DFT results

Formula	Case	Theory	Remark	Initial-state ΔBE(In 1s) vs. the In mean in the defect-free film [eV]	In 1s binding energy shift in the initial-state approximation, relative to the same atom without the defect [eV]
amorphous form of InGaZnO4	In atom (with a share of the trapped electrons; neighbours O at 2.09, 2.19, 2.24, 2.42 and 2.45 Å; nearest metal Zn at 2.76 Å; 4.7 Å from the defect) at interstitial H (charge -1; as a hydroxyl; nearest metals Zn at 2.4 Å, Ga at 2.5 Å, Ga at 2.7 Å, Zn at 2.9 Å and Zn at 2.9 Å)	r2SCAN	not checked against measurements; a learned potential made the glass; it may ionize in a larger cell; metals trap two of the electrons, and in HSE06 such forms are almost never as stable as charge +1; without the cell's charged background, about 0.2 eV higher per unit of positive charge; with the core hole its sign may differ	-0.15	-0.18